DFT results

According to r²SCAN+SOC, a (11-20)-oriented AgPdPtB surface in R3m (film 7.7 angstroms in thickness) (remark: doubtful: it includes the strain energy of another functional's geometry) has a surface energy of 1.45 J/m2.
At the optB88-vdW level, a (10-10)-oriented In₃Pd₂Sc₃ surface in P-62m (film 6.4 angstroms in thickness) (remark: doubtful: it includes the strain energy of another functional's geometry) shows a surface energy of 1.50 J/m2.
According to HSE06 hybrid DFT, a (10-10)-oriented Zn₂MgF₆ surface in P-31m (film 13.3 angstroms in thickness) has a surface energy of 0.70 J/m2.
At the DFT (PBEsol) level, a (11-20)-oriented NiPd₂Ge₄ surface in R-3m (film 9.6 angstroms in thickness) shows a surface energy of 1.10 J/m2.
At the r2SCAN meta-GGA level, the (010) surface of Ag5Cu4 in Fmmm (4.0 Å film) shows a surface energy of 1.22 J/m2.
According to HSE06 hybrid DFT, a (100)-oriented Al₂GaN₃ surface in C2/m (film 12.3 angstroms in thickness) has a surface energy of 1.22 J/m2.
At the PET-OMat-S+D3(BJ) (machine-learned potential) level, a (11-20)-oriented RhKRb₂Cl₆ surface in P-3m1 (film 10.5 angstroms in thickness) shows a surface energy of 0.22 J/m2.
At the r2SCAN meta-GGA level, a (11-20)-oriented TiNiLa₂O₆ surface in R-3 (film 5.6 angstroms in thickness) (remark: not the ground state) shows a surface energy of 1.11 J/m2.
At the MS1 level, the (110) surface of Hf2ZrO in Pnna (9.4 Å film) (remark: doubtful: it includes the strain energy of another functional's geometry) shows a surface energy of 2.08 J/m2.
At the DFT (PBEsol) level, a (11-20)-oriented Ni₂Co₄Fe surface in R3m (film 3.7 angstroms in thickness) shows a surface energy of 2.81 J/m2.
At the r2SCAN meta-GGA level, a (11-20)-oriented LaCsTe₂ surface in R-3m (film 11.7 angstroms in thickness) shows a surface energy of 0.44 J/m2.
According to HSE06 hybrid DFT, a (100)-oriented ZrScS surface in P4/nmm (film 5.4 angstroms in thickness) (remark: doubtful: it includes the strain energy of another functional's geometry) has a surface energy of 1.34 J/m2.
At the PET-MAD-S 1.6 (machine-learned potential) level, a (10-10)-oriented Pt₂SrGe surface in P6₃/mmc (film 3.8 angstroms in thickness) shows a surface energy of 1.49 J/m2.
At the r2SCAN meta-GGA level, the (110) surface of Ca2MgWN4 in Pmn21 (9.5 Å film) shows a surface energy of 0.85 J/m2.
At the SG4 level, a (010)-oriented RhMoP surface in Pnma (film 7.8 angstroms in thickness) (remark: doubtful: it includes the strain energy of another functional's geometry) shows a surface energy of 2.80 J/m2.
At the PET-MAD-S 1.6 (machine-learned potential) level, a (11-20)-oriented InSbSnS surface in R3m (film 9.5 angstroms in thickness) shows a surface energy of 0.18 J/m2.
At the DFT-LDA level, a (110)-oriented In₄RbI₅ surface in I4/m (film 7.7 angstroms in thickness) shows a surface energy of 0.18 J/m2.
At the SOGGA level, a (010)-oriented ordered ZnS₀.₂Se₀.₄Te₀.₄ surface in Cm (film 4.1 angstroms in thickness) (remark: doubtful: it includes the strain energy of another functional's geometry) shows a surface energy of 0.30 J/m2.
According to SevenNet-0 (machine-learned potential), a (110)-oriented Al₅Co₄Fe surface in P4/mmm (film 8.0 angstroms in thickness) has a surface energy of 2.01 J/m2.
According to r²SCAN+SOC, a (010)-oriented In₃Ir₂TiZr₂ surface in Amm2 (film 12.9 angstroms in thickness) (remark: doubtful: it includes the strain energy of another functional's geometry) has a surface energy of 1.82 J/m2.
At the DFT (PBEsol) level, the (100) surface of BaNb2O6 in Pbam (6.1 Å film) shows a surface energy of 0.76 J/m2.
According to DFT (PBEsol), a (11-20)-oriented VTiZr₂N₄ surface in R3m (film 4.6 angstroms in thickness) has a surface energy of 2.74 J/m2.
According to DFT (PBEsol), a (010)-oriented WTi₂CaO₈ surface in C2/m (film 9.6 angstroms in thickness) has a surface energy of 0.93 J/m2.
At the DFT (PBEsol) level, a (110)-oriented surface of MoP (molybdenum phosphide) in I4₁md (film 6.8 angstroms in thickness) shows a surface energy of 2.23 J/m2.
At the r2SCAN meta-GGA level, a (110)-oriented surface of CeSi₂ (cerium disilicide) in I4₁/amd (film 7.1 angstroms in thickness) shows a surface energy of 1.01 J/m2.
According to r2SCAN meta-GGA, a (010)-oriented Ga₅Ru₆Ta surface in Cmmm (film 12.8 angstroms in thickness) has a surface energy of 1.94 J/m2.
At the r2SCAN meta-GGA level, a (11-20)-oriented surface of Fe₂Si (diiron silicide) in P-3m1 (film 3.9 angstroms in thickness) (remark: doubtful: it includes the strain energy of another functional's geometry) shows a surface energy of 1.70 J/m2.
At the PET-OMat-S (machine-learned potential) level, the (11-20) surface of InGaNAs in R3m (5.6 Å film) shows a surface energy of 0.39 J/m2.
At the TM level, the (010) surface of In4AlN5 in Cm (6.9 Å film) (remark: doubtful: it includes the strain energy of another functional's geometry) shows a surface energy of 1.63 J/m2.
At the PET-OMat-S (machine-learned potential) level, a (0001)-oriented surface of Mg₃BN₃ (magnesium boron nitride) in P6₃/m (film 8.9 angstroms in thickness) shows a surface energy of 0.63 J/m2.
At the mBEEF level, a (001)-oriented PtHfGe surface in Pnma (film 19.1 angstroms in thickness) (remark: doubtful: it includes the strain energy of another functional's geometry) shows a surface energy of 2.17 J/m2.
According to PET-MAD-S 1.6 (machine-learned potential), a (101)-oriented Cu₅AgPt₄ surface in P4/mmm (film 8.1 angstroms in thickness) has a surface energy of 1.88 J/m2.